First-principles data

formula	case	theory	remark	isotropic HFCC of magnesium-25 [MHz]	²⁵Mg axial hyperfine parameter b (A∥ = a + 2b) [MHz]
MgO	nickel replacing magnesium, charge -1, spin 1/2, about D2h symmetry, nucleus: Mg with 6 O at 2.05 to 2.11 Å, 4.2 Å from the atom with the most spin, mean of 2 alike	HSE06	the isotropic part lacks core polarization	-1.65	-0.17